First-principles data

Calculations on the CsIr2Si2(001) surface [I4/mmm, #139] (alternative termination) with r2SCAN yield a surface energy of 0.6 J/m².
Calculations on the Hf3As2(001) surface [Pnma, #62] with r2SCAN yield a surface energy of 1.6 J/m².
With r2SCAN+rVV10, we obtain for the La2CdSe4(213) surface [I-42d, #122] (remark: perhaps lowered by a distortion) a surface energy of 0.7 J/m².
With r2SCAN, we obtain for the (100) surface of Sr2ZrTiN4 [P4mm] a surface energy of 1.3 J/m².
With r2SCAN+rVV10, we obtain for the Ac2MgHfSe6(010) surface [P21/c, #14] a surface energy of 0.8 J/m².
Calculations on the (0001) surface of TbCoP [P63/mmc] (no spin) with r2SCAN yield a surface energy of 1.8 J/m².
Calculations on the KNa2AuO2(010) surface [Ibam, #72] with r2SCAN yield a surface energy of 0.6 J/m².
With r2SCAN, we obtain for the YBiW2N6(0001) surface [R3, #146] (remark: may be polar) a surface energy of 1.4 J/m².
With r2SCAN, we obtain for the (22-1) surface of GdMoN3 [C2/c] a surface energy of 1.3 J/m².
Calculations on the Y2PdAu3(111) surface [P4mm, #99] with LDA yield a surface energy of 1.3 J/m².
With r2SCAN+rVV10, we obtain for the Na3Ca2Th3F18(211) surface [I-43m, #217] (remark: perhaps lowered by a distortion) a surface energy of 0.7 J/m².
With r2SCAN, we obtain for the ErMgAu(11-21) surface [P-62m, #189] a surface energy of 1.1 J/m².
Calculations on the Li2CuAsS4(101) surface [I-4, #82] with r2SCAN yield a surface energy of 0.4 J/m².
With r2SCAN+U, we obtain for the GaVO4(01-12) surface [P3121, #152] a surface energy of 0.7 J/m².
With r2SCAN, we obtain for the ZrFeCo(301) surface [Imma, #74] a surface energy of 2.4 J/m².
Calculations on the CaZr3N3H(100) surface [Pm-3m, #221] with r2SCAN yield a surface energy of 1.1 J/m².